Calculated properties

Calculations on GaN(10-10) terminated by one NH2 per top Ga and one H per top N, loaded with 8.1 HF/nm² (0.99 nm² slab cell) with r2SCAN+rVV10 yield a mean net atomic charge (Bader) of added F with 1 Ga neighbors of -0.79 e and an average F-Ga distance for added F with 1 bonded Ga neighbors of 1.855 Å. Calculations on Zn(C6H8N3O2)(H2O)3⁺ (aq) (octahedral, singlet, ligand bound by 1 amine N, 1 carboxyl O and 1 ring N, protonated at ring N; ligand, in any protonation state: L-histidinate) with ωB97M-V/SMD//B3LYP-D4 with no outer waters yield a HOMO energy of -8.965 eV, an energy of the lowest unoccupied molecular orbital (which may be diffuse) of 0.446 eV, a Gibbs energy of solvation in a continuum solvent of -375.1 kJ mol⁻¹ and a magnitude of the dipole moment with the center of mass as origin of 16.99 D. With HSE06 on r2SCAN+rVV10 geometries, we obtain for perovskite SrTiO3:Ba (4 Ba_Sr per 8 f.u.) (one quasi-random cell, (111) film at -2% biaxial strain, space group Cc) (remark: not checked against measurements; for one orientation of the dopants) a theoretical E_g of 3.46 eV. With DFT-HSE06, we obtain for the titanium-aluminum pair (TiHf–AlZr) in ordered Hf0.5Zr0.5O2 [Pc, monoclinic] (polar orthorhombic phase, Hf and Zr in alternate (001) planes, charge -2, spin 1/2, about C1 symmetry, nucleus: Zr with 7 O at 2.05 to 2.23 Å, 3.4 Å from the atom with the most spin) (remark: not checked against measurements) a ⁹¹Zr quadrupole coupling constant C_Q of -17.5 MHz and an EFG asymmetry parameter η of 0.57. Calculations on MoSi2 [P6_222, hexagonal] (C40 structure, uniaxial tension along [0001], all other stress components relaxed) with DFT-r2SCAN (remark: treated as a metal, though r2SCAN gives it a small gap; past the first instability in r2SCAN) yield a stored elastic energy at 30% elongation of 641.0 meV per atom and a stored elastic energy at 32.5% elongation of 709.8 meV per atom. With DFT-PBEsol, we obtain for Mo_6 cluster on the clean IrO2(110) surface (no reaction with the surface) (remark: the same calculation in r2SCAN+rVV10 missed its lab check; may include a change of the surface itself; a larger cell may hold a lower, longer shape; rests on an intact structure that is metastable against reacting with the surface; the thin slab distorts) a heaped or upright form energy, taken relative to the flat-lying form of -0.20 eV. With HSE06 on r2SCAN geometries, we obtain for a Zn atom (neighbours O at 1.94, 1.98, 2.00 and 2.09 Å; nearest metal Zn at 3.26 Å; 4.59 Å from the defect) at an O vacancy holding one H (charge 0; as H on metal; the missing O was bonded to 2 Ga and 1 Zn; nearest metals Ga at 2.1 Å, Ga at 2.5 Å, Zn at 2.7 Å, Ga at 3.4 Å and In at 3.4 Å) in amorphous InGaZnO4 of low density (5.24 g/cm³) (remark: not checked against measurements; a learned potential made the glass; the isotropic part lacks core polarization; this form is never the stable one in HSE06) a ⁶⁷Zn Fermi contact coupling constant of 14.9 MHz, a smallest-magnitude principal value of the ⁶⁷Zn hyperfine tensor of 14.1 MHz, a zinc-67 principal hyperfine parameter A of intermediate magnitude of 14.2 MHz and a largest-magnitude principal component of the zinc-67 hyperfine interaction of 16.6 MHz. With LAK on r2SCAN geometries, we obtain for Bi-doped GaN (P63mc, 6.25% of N sites substituted, 2.7×10²¹ cm⁻³) (periodic charge-neutral doping, pristine r2SCAN lattice constants, SOC not included) (remark: not checked against measurements; the doped cell is a semimetal) a theoretical Ē_IB − E_VBM of the lowest in-gap impurity band of 0.60 eV, a theoretical bottom of the lowest dopant-induced band in the gap, with respect to the VBM of 0.02 eV, a theoretical top of the lowest impurity band in the band gap, measured from the valence band maximum of 0.92 eV, a filling of the first impurity band in the gap of 100 %, a Bi contribution to the lowest impurity band within the band gap of 34 % and a percentage of the lowest in-gap impurity band on the neighbors of Bi of 27 %. With harmonic transition-state theory on rev-vdW-DF2, we obtain for CH3CH(CH3)OH* dissociation to CH3CH(CH3)O* + H* on Cl/Ru(0001) with 5.9 Cl atoms/nm² (slab cell with a surface area of 1.02 nm²) (remark: this method missed its lab check on clean surfaces' barriers; any barrier to entering the layer is left out; may be too fast, as any rise to the separated fragments isn't counted) a decadic logarithm of the reactive sticking coefficient at 300 °C in the absence of blocking by the layer of -3.1. Calculations on the nitrogen-aluminum pair (NB–AlB) in hexagonal BN (at the measured lattice, charge -1, spin 1/2, about C1 symmetry, nucleus: N with 3 N at 1.42 to 1.48 Å, part of the defect, 4.41 Å from the atom with the most spin) with PBEsol on HSE06 geometries (remark: this charge is never the stable one; a lower, rearranged state exists) yield an isotropic hyperfine parameter A_iso of ¹⁴N of 2.10 MHz, a ¹⁴N dipolar HFCC A_dip (A∥ = A_iso + 2A_dip) of 0.06 MHz, a C_Q(¹⁴N) of -7.50 MHz and a spin-up minus spin-down electron count in the atom's Voronoi cell of 0.001 electrons. Calculations on the reaction O-H* + ZnEt2 → O-ZnEt* + C2H6 (first ligand exchange) on amorphous HfO2 with 6.7 OH/nm² (in-plane supercell area 1.19 nm²) with HSE06-D3(BJ)//r2SCAN+rVV10 (remark: r2SCAN+rVV10 missed its lab check on barriers; one patch of a glass that a learned potential made) yield a surface reaction barrier from the adsorbed reactant, E_act of 0.71 eV, an apparent barrier referenced to separated reactants of -0.46 eV, a reverse barrier from the adsorbed products of 1.82 eV and an overall reaction barrier, maximum energy rise from any state to a subsequent state, including product desorption of 0.71 eV. Calculations on H interstitial close to the Ge(001)/Al2O3 interface (0.0 Å into the amorphous Al2O3 from interface 2, the lower (001) face of Ge against Al2O3, bonded to 1 O at charge +1, bonded to 1 Ge at charge -1, Fermi level at the VBM of Ge, against H2 molecules) with DFT-HSE06 (remark: one site in one model; not checked against measurements) yield an E_form(q = +1) of -0.71 eV. With ωB97X-D3(BJ), we obtain for the gas-phase conversion of MoCl4 to Mo(OOH)Cl3 via protonolysis by H2O2 with release of HCl a d(Mo–O) of the new bond in the first product of 1.88 Å, a Mo–O Mayer bond order in the first product (new bond) of 1.21, a Mo Hirshfeld charge (first product) of 0.64 e, a length of the newly formed H–Cl bond in the second product of 1.28 Å and a Mayer bond order of the second product's new hydrogen–chlorine bond of 0.99. Calculations on the first transition state in the aqueous cleavage of the Al-N bond of Al(OH)2(H2O)-NHAl(OH)2(H2O) (a cluster model of AlN) by HF2⁻ (3 further explicit waters, etchant at 1 mol/L, a path on which the metal first binds the new group; at this point: Al-F forms) with ωB97M-V/SMD//B3LYP-D4 yield a Wiberg bond order (WBO) of the forming aluminum–fluorine bond of 0.15. Calculations on the band of the O-H stretch of hydrogen-bonded OH bonded to Si (the higher in wavenumber of 2 such; one mode per cell) at the reacting site before the step Zr-O-H* + HfCl4 → Zr-O-HfCl3* + HCl (earlier: ZrCl4 binds at O-H and loses Cl as HCl, then H2O replaces the grafted group's Cl with OH, releasing HCl (three times)) on hydroxylated (101) face of α-cristobalite SiO2 with 4.9 OH nm⁻² present as single silanols (1.6 nm² per periodic cell) with r2SCAN+rVV10 (remark: such values missed their lab check in r2SCAN+rVV10; rough for a hydrogen-bonded group) yield a 0→1 transition wavenumber (Morse oscillator estimate) of 3105 cm^-1. With DFT-HSE06, we obtain for the zirconium-calcium pair (ZrAl–CaAl) in wurtzite AlN [P6_3mc, hexagonal] (charge -1, spin 1/2, about Cs symmetry, nucleus: N with 3 Al at 1.88 Å and 1 Zr at 2.15 Å, 2.15 Å from the atom with the most spin) an isotropic hyperfine parameter A_iso of ¹⁴N of -1.40 MHz, a ¹⁴N dipolar HFCC A_dip (A∥ = A_iso + 2A_dip) of 1.86 MHz, a C_Q(¹⁴N) of -0.79 MHz, an EFG asymmetry parameter η of 0.56, a spin-up minus spin-down electron count in the atom's Voronoi cell of 0.051 electrons and an atomic p spin population ρ_p (PAW sphere) of 0.011 electrons. With DFT-HSE06, we obtain for the silicon-magnesium pair (SiZr–MgZr) in baddeleyite (ZrO2) (charge -1, spin 1/2, about C1 symmetry, nucleus: Zr with 7 O at 2.04 to 2.30 Å, 2.15 Å from the atom with the most spin) (remark: this charge is never the stable one; the isotropic part is numerically unsure by about 3 MHz; the isotropic part lacks core polarization) a ⁹¹Zr principal hyperfine coupling constant of smallest magnitude of 7.64 MHz, an intermediate-magnitude principal value of the ⁹¹Zr hyperfine tensor of 8.83 MHz and a zirconium-91 principal hyperfine coupling (largest in magnitude) of 9.90 MHz. Calculations on the F-43m phase of BP with Se-for-P substitution at 6.25% of the P positions (doping level 2.7×10²¹ cm⁻³) (periodic charge-neutral doping, pristine r2SCAN lattice constants, SOC not included) with DFT-r2SCAN (remark: not checked against measurements) yield a no. of mobile electrons per dopant atom of 1. With DFT-r2SCAN, we obtain for the H-decorated V_Ga near the SiO2/polar-face GaN interface (3.3 Å deep in GaN, interface 1, Ga-face (0001) GaN/SiO2) (remark: one site in one model; one charge is only metastable; the defect moves or rebonds away from this site; an unsure charge correction; the same calculation in HSE06 missed its lab check) a +4/0 trap level above the GaN valence band edge of -0.15 eV. With r2SCAN+rVV10, we obtain for a single zinc adatom on a bare TiC(100) surface (remark: this method missed its lab check on metal adatoms) a ΔE_ads from the free atom (negative = exothermic) of -0.424 eV. Calculations on an ordered monolayer of the phosphonic acid C18H39O3P (R-PO(OH)2 → RPO3H* + ½ H2, R = octadecyl) on bare Cu(110) surface with optB88-vdW on rev-vdW-DF2 geometries (remark: not checked against measurements; a thicker slab binds a little more weakly; a small difference, which magnifies errors) yield a differential reaction energy per molecule from 3.19 to 3.72 molecules/nm² (negative = favorable) of -5.1 eV and a differential reaction energy per molecule from 3.72 to 4.46 molecules/nm² (negative = favorable) of -5.1 eV. With DFT-r2SCAN, we obtain for an In atom (neighbours O at 2.06, 2.13, 2.13, 2.18, 2.22 and 2.30 Å; nearest metal In at 3.16 Å) in non-crystalline In-Ga oxide of metal composition In:Ga = 2:1 (quenched sample no. 7, free of defects) (remark: not checked against measurements; a learned potential made the glass) a ΔE_B(In 1s, initial state) with respect to the pristine-film In average of -0.30 eV. Calculations on a Ga atom (bonded to 5 O; 3.46 Å from the defect) at an O vacancy (charge +2; the missing O was bonded to 3 Ga; nearest metals Ga at 1.4 Å, Ga at 2.2 Å, Ga at 2.4 Å, Ga at 3.4 Å and Ga at 3.5 Å) in amorphous In-Ga oxide (In:Ga = 1:5) with HSE06 on r2SCAN geometries (remark: such values missed their lab check; a learned potential made the glass; the structure isn't a minimum in HSE06; includes a lasting rearrangement of the glass) yield a C_Q (e²qQ/h) of ⁷¹Ga of 21.8 MHz. Calculations on Cd on In's site next to a vacancy of P in zinc-blende InP [F-43m] (charge +2, atom: P with 1 Cd at 2.48 Å and 3 In at 2.53 to 2.57 Å, 2.5 Å from the defect) with PBEsol ΔSCF on r2SCAN geometries (remark: such values missed their lab check, which had only other elements; one k-point can split like atoms by about 0.3 eV) yield a ΔE_B(P 2p) relative to the perfect crystal of 0.25 eV. Calculations on Al on Ti's site next to interstitial H in tetragonal SrTiO3 [I4/mcm] (charge +1, spin 1/2, about C1 symmetry, nucleus: O with 2 Ti at 1.93 to 2.00 Å and 2 Sr at 2.65 to 2.66 Å, 2.8 Å from the atom with the most spin) with DFT-HSE06 (remark: some of the distortion may be the host's own) yield an atomic p spin population ρ_p (PAW sphere) of 0.031 electrons. With DFT-r2SCAN, we obtain for B on Si's site next to Y on Hf's site in HfSiO4 [I41/amd] (in its lowest form at each charge) (remark: the pair may not be bound; not checked against measurements) a (-1/-2) defect level above the top of the valence band of 0.87 eV, a pressure coefficient of the energy separation from the VBM up to the (-1/-2) level of 4 meV/GPa and a pressure dependence of the (-1/-2) level depth below E_C, d(E_C − E_T)/dP of 20 meV/GPa. With r2SCAN+rVV10, we obtain for Ca-doped wurtzite ZnS with Ca on 4.17% of cation sites (stress-free, Zn46Ca2S48 SQS supercell, one configuration) a density of 4.052 g/cm³, an effective polar phonon frequency normal to the c axis of 278 cm^-1 and an effective polar phonon frequency along the c axis of 272 cm^-1. Calculations on an In atom (bonded to 5 O; to 6 O without the defect; 2.11 Å from the defect) at an O vacancy with one H 2.8 Å away (charge -1; as H on metal; the missing O was bonded to 4 In; the metals nearest to the vacant site are In at 1.8 Å, In at 2.1 Å, In at 2.1 Å, In at 2.6 Å and In at 3.7 Å) in amorphous In2O3 with DFT-r2SCAN (remark: not checked against measurements; a learned potential made the glass; it may ionize in a larger cell; metals trap two of the electrons, and in HSE06 such forms are almost never as stable as charge +1; without the cell's charged background, about 0.2 eV higher per unit of positive charge; with the core hole its sign may differ) yield a ΔE_B(In 1s, initial state) with respect to the pristine-film In average of 0.64 eV and an initial-state In 1s core-level binding energy shift relative to the same atom in the defect-free structure of 0.35 eV. Calculations on AlH2(CH3O) adsorbed on Al-terminated D023-ZrAl3(110) with detailed balance with unit sticking on RPBE//rev-vdW-DF2 (remark: the same calculation in rev-vdW-DF2 missed its lab check on binding energies) yield a log10 k_des (s⁻¹) at 200 °C of -1.5, a log10 k_des (s⁻¹) at 300 °C of 1.8 and a log10 k_des (s⁻¹) at 400 °C of 4.1. Calculations on gaseous MoCl(NMe2) (name: chloro(dimethylamido)molybdenum) with G0W0@ωB97X-D3(BJ)//ωB97X-D3(BJ) (remark: not checked against measurements) yield a negative of the energy of occupied level 1 relative to vacuum, counted from the highest, degenerate levels grouped of 7.7 eV, a negative of the energy of occupied level 2 relative to vacuum, counted from the highest, degenerate levels grouped of 8.1 eV, a negative of the energy of occupied level 3 relative to vacuum, counted from the highest, degenerate levels grouped of 8.6 eV, a negative of the energy of occupied level 4 relative to vacuum, counted from the highest, degenerate levels grouped of 8.9 eV, a negative of the energy of occupied level 5 relative to vacuum, counted from the highest, degenerate levels grouped of 9.4 eV and a negative of the energy of occupied level 6 relative to vacuum, counted from the highest, degenerate levels grouped of 9.7 eV. Calculations on the first intermediate in the aqueous cleavage of the Si-O bond of Si(OH)3-OSi(CH3)3 (a cluster model of a silylated oxide or low-k film) by HF (3 further explicit waters, etchant at 1 mol/L, associative path; at this point: adduct) with ωB97M-V/SMD//B3LYP-D4 yield a Wiberg bond index of the Si–O bond to the leaving group of 0.54, a charge of the central Si in Knizia's intrinsic atomic orbital scheme of 1.90 e, an IAO partial charge of the leaving oxygen atom of -0.97 e and a Si-F WBO (newly formed bond) of 0.46. With PBEsol on HSE06 geometries, we obtain for the vacancy-silicon pair (VGa–SiGa) in zinc-blende GaP (charge +1, spin 3/2, about Cs symmetry, nucleus: P with 4 Ga at 2.36 to 2.37 Å, 3.79 Å from the atom with the most spin) (remark: the ground state is unsure; not a gapped ground state in this method; the isotropic part lacks core polarization; in a test radical the isotropic part was over 25% off the all-electron value) a ³¹P Fermi contact hyperfine constant of 10.9 MHz and an axial hyperfine parameter b of phosphorus-31 (with A∥ = a + 2b) of 6.06 MHz.